r²SCAN gives orthorhombic Mn3Os5 in Cmmm, no. 65 a G of 161 GPa and a Young's modulus of 402 GPa.
r²SCAN predicts that orthorhombic RbCu2VS4 in Ama2, no. 40 has a G of 13 GPa and a Young's modulus of 33 GPa.